Calculated properties

Within PBE+rVV10L, monoclinic LiV2O4 (P21/m) (-1.5% [001] uniaxial strain) is found to have a density of states within about 0.4 eV of the Fermi energy of 0.513 states/eV per atom, a spin polarization near the Fermi level of 91.07 % and a maximum local spin moment of 1.383 Bohr magnetons.